Simulation summary

## NaSrHgBi (F-43m), -1.5% biaxial strain in the (001) plane
PBEsol+D3(BJ) results
remark: doubtful: the gap is so narrow that the bands may be inverted
electron band mass: 0.16 mₑ

## Al4CO4 (aluminum tetraoxycarbide) (Cmc21), +1.5% strain along the [001] axis, no transverse cell relaxation
LDA results
electron band mass: 0.39 mₑ

## C10H12O8 (P-1), at a pressure of 3 GPa
HSE06+D3(BJ) results
electron band mass: 3.98 mₑ

## C6H10S2 (P21/c), under biaxial strain of +1.5% in the (001) plane
HSE06+D3 results
electron band mass: 0.89 mₑ

## MgAg2ZrSe4 (I-4), +1.2% biaxial strain in the (001) plane
r2SCAN results
electron band mass: 0.72 mₑ

## Cs2CdTiO4 (I-4)
PBEsol results
electron band mass: 0.56 mₑ

## RbAgSiF6 (P312)
HSE06 results
electron band mass: 0.68 mₑ

## ZrGe4SiN8 (I-4)
r2SCAN results
electron band mass: 0.28 mₑ

## Ga2AlP3 (Cm)
r2SCAN results
remark: doubtful
electron band mass: 0.29 mₑ

## ordered Ga2.5Al0.5BN4 (P3m1), at a pressure of 3 GPa
PBEsol results
electron band mass: 0.32 mₑ

## Ga2AlN2P (Imm2)
GAM results
electron band mass: 0.17 mₑ

## Bi2OTe2 (P4/nmm), at a pressure of 2 GPa
r2SCAN+D3(BJ) results
electron band mass: 0.21 mₑ

## Mg2Zn3S5 (I-4m2), on the lattice of Mg2Cd3S5
PBEsol results
electron band mass: 0.18 mₑ

## Al7As3Sb4 (R3m)
r2SCAN results
electron band mass: 0.18 mₑ

## p-chloranil (C6Cl4O2), at a pressure of 1.5 GPa
vdW-DF-C09 results
electron band mass: 2.10 mₑ

## C5FeO5 (C2/c), at 1.5 GPa
mBEEF results
electron band mass: 3.45 mₑ

## CSe2 (carbon diselenide) (P42/mnm), at a pressure of 2 GPa
r2SCAN+D3(BJ) results
electron band mass: 0.71 mₑ

## C8H6Cl4 (P-1), lattice fixed to that of C8H6Br4
r2SCAN+D4 results
remark: doubtful
electron band mass: 3.20 mₑ

## CClN (R3m)
r2SCAN+D3(BJ) results
electron band mass: 1.04 mₑ

## PN9 (R-3)
LDA results
electron band mass: 1.89 mₑ

## tetragonal CsAuBr3 perovskite, under biaxial strain of -2.4% in the (001) plane
PBEsol results
electron band mass: 0.11 mₑ

## V2O5 (vanadium pentoxide) (C2/c), lattice fixed to that of Ta2O5
PBEsol results
electron band mass: 1.98 mₑ

## Na2BaBe2F8 (R-3m)
mBJ results
remark: doubtful
electron band mass: 2.34 mₑ

## Cs2NaNF6 (Fm-3m), at a pressure of 3 GPa
SCAN+rVV10 results
electron band mass: 1.51 mₑ